Q: What does a mean-field microkinetic model on r2SCAN+rVV10//rev-vdW-DF2 (worse than guessing on published processes) give for thermal AB-cycle ALD of Ni2Al3 (A = NiCl2, B = AlH(CH3)2) on Al-terminated Ni2Al3(10-11) (doses: 10 Pa for 2 s then 100 Pa for 10 s, with 5 s purges) (remark: this model missed its lab check; the window may not be saturated; growth may be false or begin too cold, as the functionals may put it too far downhill; growth from the precursor alone may be false)?
A: The onset temperature of the ALD window in a scan from 50 to 400 °C is 75 °C and the highest temperature of the ALD window, scanned from 50 to 400 °C is 75 °C.

Q: What does a mean-field microkinetic model on optB88-vdW//rev-vdW-DF2 (worse than guessing on published processes) give for thermal ALD of Rh on Rh(100) from [RhCl(PF3)2]2, then NH3 (doses: 10 Pa for 2 s then 100 Pa for 10 s, with 5 s purges) (remark: this model missed its lab check; depends on steps whose barriers are unknown; saturation is unsure, as dense layers rebuild the surface)?
A: The onset temperature of the ALD window in a scan from 50 to 400 °C is 225 °C and the highest temperature of the ALD window, scanned from 50 to 400 °C is 350 °C.